DFT results

GeMg2S4 [P-3m1], lattice fixed to that of Mg2SiS4 by PBEsol -> Debye characteristic temperature from elastic data 377.1 K